{"formula": "VNiGe(100) surface", "sg": "P21/m", "case": "10.9 Å film", "xc": "hybrid DFT (HSE06)", "calculated electronic band gap [eV]": 0.00}
{"formula": "BeAg2SnS4(100) surface", "sg": "I-4", "case": "5.6 Å film", "xc": "DFT (r2SCAN)", "calculated electronic band gap [eV]": 2.32}
{"formula": "Ga4Al2P4SbAs", "sg": "Cmmm", "xc": "hybrid DFT (HSE06)", "calculated electronic band gap [eV]": 0.00}
{"formula": "MgZn3In4As4Se4", "sg": "R3m", "xc": "hybrid DFT (HSE06)", "calculated electronic band gap [eV]": 1.09}